Simulation summary

Within RPBE, interstitial N in Fe in Im-3m (ferromagnetic, under 1 bar each of NH3 and H2, if no compound forms) (remark: this method missed its lab check on heats of solution) is found to have a log10 of the nitrogen solubility (atoms per host atom) at 100 °C of -9.4 and a log10 of the nitrogen solubility (atoms per host atom) at 400 °C of -4.4.